DFT results

monoclinic zirconia, Cl<sub>O</sub>–La<sub>Zr</sub>, charge -1, spin 1/2, on the O site with 3 Zr at a mean 2.09 Å, about C1 symmetry, nucleus: Zr with 7 O at 2.05 to 2.28 Å, 5.57 Å from the atom with the most spin / DD-PBE0 on HSE06 geometries (remark: hardly checked against measurements for such a metal; the orbital term is left out, and may be large; the isotropic part lacks core polarization) / anisotropic component (A∥ − A<sub>iso</sub>)/2 of the ⁹¹Zr hyperfine tensor 0.31 MHz